{"formula": "ordered Sn0.1Ge0.3Si0.6", "sg": "R3m, no. 160", "case": "+1.2% biaxial strain parallel to (0001)", "xc": "r²SCAN", "volume [Å³/atom]": 22.7}
{"formula": "In2NP", "sg": "P3m1, no. 156", "case": "+0.75% biaxial strain parallel to (0001)", "xc": "LDA", "volume [Å³/atom]": 19.9}
{"formula": "CaRhNiPb2", "sg": "I-4m2", "xc": "r²SCAN", "volume [Å³/atom]": 22.4}
{"formula": "Ir7Al", "sg": "Fm-3m, no. 225", "xc": "GFN1-xTB (tight binding)", "volume [Å³/atom]": 14.3}
{"formula": "NaClF2", "sg": "P6_3/mmc, no. 194", "xc": "PET-MAD-S 1.6+D3(BJ) (machine-learned potential)", "volume [Å³/atom]": 16.6}
{"formula": "Ca4P2IBr", "sg": "P2/m", "xc": "r²SCAN", "volume [Å³/atom]": 28.5}
{"formula": "CuAu-I-type GaAs0.5Sb0.5", "xc": "LDA", "volume [Å³/atom]": 24.8}
{"formula": "Mg2BN2Br", "sg": "C2/c, no. 15", "case": "at 4 GPa", "xc": "r²SCAN", "volume [Å³/atom]": 14.6}
{"formula": "MgAgAuGeS4", "sg": "I-4, no. 82", "xc": "MACE-MPA-0 (machine-learned potential)", "volume [Å³/atom]": 22.8}
{"formula": "Bi4As2Se3", "sg": "P-3m1", "xc": "HSE06+D3", "volume [Å³/atom]": 27.8}
{"formula": "P2Te3", "sg": "C2/m, no. 12", "xc": "PET-MAD-S 1.6+D3(BJ) (machine-learned potential)", "volume [Å³/atom]": 26.9}
{"formula": "B4NAs2Bi", "sg": "I-4", "xc": "SevenNet-l3i5 (machine-learned potential)", "volume [Å³/atom]": 13.7}